Simulation summary

HLE16 gives the (010) surface plane of TlHfS2F (P2_1/m) (film 3.6 angstroms in thickness) an electron affinity of 5.14 eV.
r2SCAN+rVV10 gives a sheet of Mo2S2SeTe (C2/m) (2 layers) an electron affinity of 4.49 eV.
rev-vdW-DF2 predicts that a sheet of ordered SnS1.5Se0.5 (Cm) (2L) (remark: doubtful) has an electron affinity of 5.70 eV.
r2SCAN+rVV10 predicts that a sheet of Mn2NiO8 (P-3) (2L) has an electron affinity of 7.10 eV.
vdW-DF2 gives the (11-20) surface of Be2Zn3Se5 (R3m) (7.7 Å film) an electron affinity of 4.00 eV.
rev-vdW-DF2 gives the (001) surface of Ba2Ag2S2Se (C2/m) (5.9 Å film) an electron affinity of 3.04 eV.
r²SCAN predicts that the (11-20) surface of MgHgZn2S4 (R3m) (9.8 Å film) has an electron affinity of 3.83 eV.
PBEsol predicts that the (101) surface plane of α-tellurium(IV) oxide (P4_12_12) (film 8.1 angstroms in thickness) has an electron affinity of 3.73 eV.
r2SCAN+D4 predicts that the (11-20) surface plane of ordered In0.25Ga0.75P0.75As0.25 (R3m) (film 4.0 angstroms in thickness) has an electron affinity of 3.62 eV.
vdW-DF2 predicts that a sheet of KSnFBr2 (P21/m) (2 layers) has an electron affinity of 3.27 eV.
HSE12 predicts that the (10-10) surface of CmCl3 (P63/m) (19.1 Å film) has an electron affinity of 3.04 eV.
HSE06 predicts that the (100) surface of Pd2SeS3 (P21) (5.8 Å film) has an electron affinity of 4.38 eV.
PBEsol gives the (010) surface plane of wurtz-stannite Ag2ZnSiS4 (film 13.8 angstroms in thickness) an electron affinity of 3.71 eV.
LDA gives a sheet of Ga4TeS3 (Cm) (1 layer) (remark: doubtful) an electron affinity of 3.89 eV.
HSE06 gives a (11-20) film of MgSn2As2 (≈8-Å-thick layer with the outermost Sn substituted by Zn, indices in the ordered crystal's lattice basis) an electron affinity of 4.59 eV.
SCAN+rVV10 gives the (100) surface plane of ordered BeSn0.5Si0.5P2 (I-4) (film 10.5 angstroms in thickness) an electron affinity of 5.07 eV.